At the r2SCAN with HSE06 band edges level, the hydrogen interstitial in Ga₂Al₂As₂O₉ (Pbam) (in the growth environment that most promotes this defect) shows an E_f(q = +1, EF = E_VBM) of -1.76 eV and an E_f(q = -1, EF = E_VBM) of 5.35 eV.